Computed values

When sulfur diffusion along the (001) Σ5 twist boundary in fcc Ir is calculated with r2SCAN (remark: this method missed its lab check; may depend on the cell's width), the activation energy in the easiest direction minus the bulk's is -0.51 eV and the activation energy in the easiest direction minus the bulk's, plus the segregation energy is -2.26 eV.

When an In atom (bonded to 4 O at 2.03 to 2.20 Å) in amorphous oxide with a metal composition of In:Ga:Zn = 4:1:1 (defect-free, quenched sample 6) is calculated with LAK on r2SCAN geometries (remark: such values missed their lab check, which had only other elements; a learned potential made the glass; the sign means little, as η is near 1), the quadrupole coupling C_Q of ¹¹⁵In is -297 MHz.

When a Sc-on-Y substitution in cubic yttrium sesquioxide [Ia3̄] (charge +1, spin 1/2, on the Y site with 6 O at a mean 2.28 Å, about C1 symmetry, nucleus: Y with 6 O at 2.22 to 2.34 Å, 2.34 Å from the atom with the most spin) is calculated with DD-PBE0 on HSE06 geometries, the net spin on the atom (in its Voronoi cell) is -0.011 electrons.

When the reaction tmm* → CH2C(CH)CH2* + H* on Al-terminated NiAl(100) (tmm: trimethylenemethane) is calculated with harmonic transition-state theory on RPBE//rev-vdW-DF2, the log10 of the forward rate constant in s⁻¹ (200 °C) is -2.8, the log10 of the forward rate constant in s⁻¹ (300 °C) is 0.0, the log10 of the forward rate constant in s⁻¹ (400 °C) is 2.0 and the log10 of the backward rate constant in s⁻¹ (300 °C, per site at unit coverages) is -1.6.